Calculated properties

We ran SG4 on C4 Lu1 Mn4 Sc1 (F222) and found that its computed bandgap energy is 0.00 eV.
We ran HSE06 hybrid DFT on La3 Ru1 Te1 (C2/m) and found that its computed bandgap energy is 0.00 eV.
We ran HSE06 hybrid DFT on Pd4 Pt1 Rh1 (C2/m) and found that its computed bandgap energy is 0.00 eV.
When the (100) surface of Rb2PdN2O4Cl2 (Cmce) (7.6 Å film) is calculated with HSE06 hybrid DFT, the computed bandgap energy is 3.58 eV.
We ran HSE06 hybrid DFT on Sc3Pt2 (P-3m1) and found that its computed bandgap energy is 0.00 eV.
We ran HISS on CsBH4 (F-43m) and found that its computed bandgap energy is 7.49 eV.
We ran SOGGA on the (110) surface of TiMnAl2 (P4/mmm) (3.9 Å film) and found that its computed bandgap energy is 0.00 eV.
When the (11-20) surface of RbNbCl6 (R-3m) (19.2 Å film) is calculated with HSE06 hybrid DFT, the computed bandgap energy is 3.30 eV.
We ran r2SCAN50 on C6 Co2 N1 P5 Sr6 (Pm) and found that its computed bandgap energy is 2.41 eV.
We ran HSE06 hybrid DFT on Sc2 Se3 (Pnma) and found that its computed bandgap energy is 0.99 eV. When Sc2 Se3 (Fddd) is measured, the band gap is 2.13 eV.
We ran r2SCAN meta-GGA on the (110) surface of YSc2Ir3 (P4/mmm) (9.1 Å film) and found that its computed bandgap energy is 0.00 eV.
When Ba1 P3 Pt2 (P2_1/c) is calculated with HSE06 hybrid DFT, the computed bandgap energy is 0.46 eV.